First-principles data

La substituting for Ba in Pt8Ba2As (Cm, #8) (1 in every 6 substituted) was studied in HSE06, where its ΔE_sub equals -1.72 eV. Within PBEsol, Zr substituting for Sr (site 1 of 2) in ZnIrSr2 (R3m, #160) (1 in every 14 substituted) is found to have a ΔE_sub of 0.48 eV. Within rVV10, Ti substituting for Sb (site 1 of 2) in GST124 (R3m, #160) (1 in every 8 substituted) is found to have a ΔE_sub of -0.87 eV. Within r2SCAN, Br substituting for S (site 2 of 6) in KP2BiS6 (P2_1, #4) (1 in every 24 substituted) is found to have a ΔE_sub of 0.73 eV. Within r2SCAN, Cd substituting for Ga in AlGaSc (P-6m2, #187) (1 in every 12 substituted) is found to have a ΔE_sub of 0.68 eV. As substituting for Ge in GaY8Ge3Te4 (R-3m, #166) (1 in every 6 substituted) was studied in MACE-MPA-0 (machine-learned potential), where its ΔE_sub equals -1.50 eV. La substituting for Nb in 2H-niobium disulfide (P6_3/mmc, #194) (1 in every 8 substituted) was studied in HSE06+D3(BJ) (remark: doubtful: it includes the strain energy of another functional's geometry), where its ΔE_sub equals 0.82 eV. Within LDA, Ta substituting for Mo in ordered W0.5Mo0.5Si (P4mm, #99) (1 in every 8 substituted) (remark: doubtful: it includes the strain energy of another functional's geometry) is found to have a ΔE_sub of 0.13 eV. Within PBEsol, Bi substituting for Rh in CsCl-type InRh (1 in every 16 substituted) is found to have a ΔE_sub of 3.61 eV. Be substituting for Si (site 1 of 2) in 4H-SiC (P63mc) (1 in 36) was studied in PBEsol (remark: doubtful: the cell isn't fully relaxed), where its ΔE_sub equals 3.71 eV. In substituting for Pb (site 2 of 3) in CdPb6Te7 (I4/mmm, #139) (1 in every 12 substituted) was studied in HSE06 (remark: doubtful: it includes the strain energy of another functional's geometry), where its ΔE_sub equals 0.46 eV. Br substituting for Se (site 1 of 2) in Y8Ge3TeSe4 (R-3m, #166) (1 in every 8 substituted) was studied in r2SCAN, where its ΔE_sub equals 1.75 eV. Within MS0, Cd substituting for Mg in Mg2AuAg (Fm-3m) (1 in 16) (remark: doubtful: it includes the strain energy of another functional's geometry) is found to have a ΔE_sub of 0.70 eV. Se substituting for Br in Rb2CuAuCl2Br4 (I4/mmm) (1 in 12) was studied in HSE06, where its ΔE_sub equals 1.70 eV. Zn substituting for Ge (4-fold site) in Ge3N4 (I41/amd) (1 in 12) was studied in BLYP (remark: doubtful: it includes the strain energy of another functional's geometry), where its ΔE_sub equals 1.66 eV. Sn substituting for Bi in In4BiTe2 (I41/amd) (1 in 4) was studied in r2SCAN (remark: doubtful), where its ΔE_sub equals 0.21 eV. Nb substituting for Ta (next to 12 Co, 1 Ta and 3 W) in Ta3WCo8 (P3m1) (1 in 9) was studied in SG4 (remark: doubtful: it includes the strain energy of another functional's geometry), where its ΔE_sub equals 0.18 eV. Within r2SCAN+SOC, Te substituting for Sb (site 4 of 4) in Al2Ga5Sb7 (I-4m2, #119) (1 in every 14 substituted) (remark: doubtful: it includes the strain energy of another functional's geometry) is found to have a ΔE_sub of 0.56 eV. Au substituting for Sn in Sn3BaO4 (P-62c, #190) (1 in every 12 substituted) was studied in r2SCAN, where its ΔE_sub equals 3.90 eV. Within LDA, S substituting for Cl (site 2 of 4) in silver chloride (R3m, #160) (1 in every 16 substituted) (remark: doubtful: it includes the strain energy of another functional's geometry) is found to have a ΔE_sub of 1.05 eV. Within AM05, Cl substituting for I (3-fold site) in strontium iodide (Pbca, #61) (1 in every 16 substituted) is found to have a ΔE_sub of -0.78 eV. Within optB88-vdW, As substituting for Te in 2H-tungsten ditelluride (1 in every 16 substituted) is found to have a ΔE_sub of 0.56 eV. Hf substituting for Ca in ScCaSe2 (P4/mmm, #123) (1 in every 8 substituted) was studied in PBEsol, where its ΔE_sub equals 2.06 eV. Pb substituting for In in Al5InP3Sb3 (P3m1, #156) (1 in every 4 substituted) was studied in r2SCAN (remark: doubtful), where its ΔE_sub equals 1.05 eV. Ir substituting for Fe in B2 iron monoaluminide (1 in every 16 substituted) was studied in rMS-RPBEl (remark: doubtful: it includes the strain energy of another functional's geometry), where its ΔE_sub equals -1.92 eV. Zn substituting for Pd in CuPd2Sc (P4/mmm, #123) (1 in every 16 substituted) was studied in PBEsol, where its ΔE_sub equals 1.97 eV. Within PBEsol, Gd substituting for Mo in tetragonal barium molybdate (1 in every 4 substituted) is found to have a ΔE_sub of 5.15 eV. Within HSE06, As substituting for Ge in Hf2Ge (I4/mcm, #140) (1 in every 8 substituted) is found to have a ΔE_sub of -0.64 eV. Ba substituting for Ca in orthorhombic CaTiO3 (Pnma) (1 in 8) was studied in PET-OMat-S (machine-learned potential), where its ΔE_sub equals 1.12 eV. Bi substituting for Cd in CdBeGe2As4 (I-4, #82) (1 in every 5 substituted) was studied in HSE06 (remark: doubtful: it includes the strain energy of another functional's geometry), where its ΔE_sub equals 2.64 eV. Al substituting for Co (6-fold site) in Co7Ti4Ge6 (Im-3m, #229) (1 in every 14 substituted) was studied in LDA (remark: doubtful: it includes the strain energy of another functional's geometry), where its ΔE_sub equals 2.73 eV. Pd substituting for Ge in hexagonal GST-147 (1 in every 4 substituted) was studied in r2SCAN+rVV10, where its ΔE_sub equals -0.06 eV.